Crystal	Space group	Theory	Remark	Mean electron effective mass [m_e]
Cs2KInI4	P2/m	r²SCAN	-	0.57
Sn3As2S6	P-3	TM	-	0.48
Be2PAt	I-42d	r²SCAN	-	0.36
GaBrI2	Cm	rVV10	-	0.43
In2GaAl3P6	P3m1	GGA-PBEsol	-	0.16
SnHfO3	R-3c	MS0	-	0.39
Rb4HgP2	R-3m	GGA-PBEsol	-	0.28
K3Li2I5	Imm2	r²SCAN	-	0.35
Sr2AuAs	R3m	LDA (VWN)	doubtful: the gap is so narrow that the bands may be inverted	0.39
KLiZnO2	P3m1	r²SCAN	-	0.34
KRb2TlCl6	R-3	r2SCAN+SOC	-	0.91
Ba4Zr3O10	I4/mmm	r²SCAN	-	0.55
Sr3HgF8	Pm-3m	DFT-LDA	-	0.59
CdMg5S5Se	P3m1	DFT-LDA	-	0.23
Ag2SiSe3	Cmc2_1	r²SCAN	-	0.15
YSc2InN4	I4/mmm	AK13	-	0.46